Computed values

| Formula | Space group | Theory | Remark | Energy of mixing from GaN and ScN in the P63mc structure [meV/atom] |
|---|---|---|---|---|
| ScGa2N3 | Cmc2_1 | PBEsol | doubtful: the cell and its end members may not have kept one structure | 96.51 |